Formula & Symmetry & Case & Theory & Remark & Net magnetic moment [μB per atom] \\
\hline
Cr$_4$Cu$_3$PbO$_{12}$ & R$\bar{3}$ & - & DFT-r2SCAN & - & 0.25 \\
chromium thiophosphate (CrPS$_4$) & - & freestanding sheet & DFT-PBE & - & 0.50 \\
Ba2CoSe2O6Cl2 & Pnnm & -0.5% uniaxial strain along [010] & DFT-PBEsol & - & 0.23 \\
BaSrMn2O6 & P-6m2 & +2.4% uniaxial strain along [1-100] & DFT-PBE & not the ground state & 0.60 \\
CoCdO$_2$ & P$\bar{4}$m2 & under uniaxial strain of -0.5% in the [110] direction & DFT-PBEsol & - & 0.00 \\
AlFeBa$_2$O$_5$ & Imma & - & DFT-r2SCAN & - & 0.00 \\
NiCo$_3$Fe$_4$ & Pmm2 & - & WC & - & 1.84 \\
EuK$_3$RbBr$_6$ & R$\bar{3}$c & - & PBE+U & - & 0.64 \\
Fe3CoPt4Ag4 & Pmm2 & - & WC & - & 1.06 \\
VZrCN & P4/mmm & same cell size and shape as ZrNbCN & DFT-r2SCAN & doubtful & 0.33 \\
FeTa$_2$Hf & P4/mmm & - & WC & - & 0.13 \\
Pt$_7$Eu$_3$B$_2$ & R$\bar{3}$m & - & PBE+U & - & 1.76 \\
GaVTe4 & P2/m & - & DFT-HSE06 & - & 0.00 \\
LiScMn2O4 & P4/nmm & - & DFT-r2SCAN & - & 0.00 \\
VMgO$_2$S & P4/mmm & - & DFT-PBE & - & 0.20 \\
SnVS$_2$Se$_2$ & P$\bar{6}$m2 & at 6 GPa & DFT-PBE & - & 0.11 \\